Computed values

crystal	space group	functional	result
CuRhTeO6	C2/c	r2SCAN+U	electric field gradient V_zz at Cu -21.3 ×10²¹ V/m²; asymmetry parameter of the electric field gradient at Cu 0.35; absolute value of the nuclear quadrupole coupling constant of copper 113 MHz; max. NQR freq. (Cu) 57.8 MHz; electric field gradient V_zz at Rh 7.66 ×10²¹ V/m²; asymmetry parameter of the electric field gradient at Rh 0.15
Ca3Au4Sn4	Immm, orthorhombic	r2SCAN	electric field gradient V_zz at Sn 5.14 ×10²¹ V/m²; asymmetry parameter of the electric field gradient at Sn 0.54
BaYAgO3	P21/m	r2SCAN	electric field gradient V_zz at Y 8.79 ×10²¹ V/m²; asymmetry parameter of the electric field gradient at Y 0.01
SrRhF5	C2/c, monoclinic	r2SCAN	electric field gradient V_zz at Sr -2.94 ×10²¹ V/m²; asymmetry parameter of the electric field gradient at Sr 0.31; absolute value of the nuclear quadrupole coupling constant of strontium 21.7 MHz; max. NQR freq. (Sr) 3.59 MHz; electric field gradient V_zz at Rh -11.4 ×10²¹ V/m²; asymmetry parameter of the electric field gradient at Rh 0.93
PtGe13Si17P	Pm, monoclinic	r2SCAN	electric field gradient V_zz at P -5.32 ×10²¹ V/m²; asymmetry parameter of the electric field gradient at P 0.34
BaHfSeS2	P4/mmm	r2SCAN+rVV10	electric field gradient V_zz at Ba 1.28 ×10²¹ V/m²; asymmetry parameter of the electric field gradient at Ba 0.00; absolute value of the nuclear quadrupole coupling constant of barium 7.28 MHz; max. NQR freq. (Ba) 3.64 MHz; electric field gradient V_zz at Hf 12.6 ×10²¹ V/m²; asymmetry parameter of the electric field gradient at Hf 0.00
La6N4Te	Cmcm, orthorhombic	r2SCAN	electric field gradient V_zz at Te -10.4 ×10²¹ V/m²; asymmetry parameter of the electric field gradient at Te 0.11
K3Ag2O4	Cmcm, orthorhombic	r2SCAN	electric field gradient V_zz at O -10.3 ×10²¹ V/m²; asymmetry parameter of the electric field gradient at O 0.80; absolute value of the nuclear quadrupole coupling constant of oxygen 6.39 MHz; max. NQR freq. (O) 1.75 MHz